Computed values

Q: What does r²SCAN give for NiPtO2(OH)2 (Fdd2)?
A: The calculated direct band gap is 1.60 eV.

Task: estimate the HSE06 result for LuAgOTe (P4/nmm).
Answer: calculated direct band gap 2.04 eV

Q: What does HSE06 give for CaAl2Si2-type BaMg2As2?
A: The calculated direct band gap is 2.21 eV.

Task: estimate the PBE result for Cs3AlICl5 (F-43m).
Answer: calculated direct band gap 4.00 eV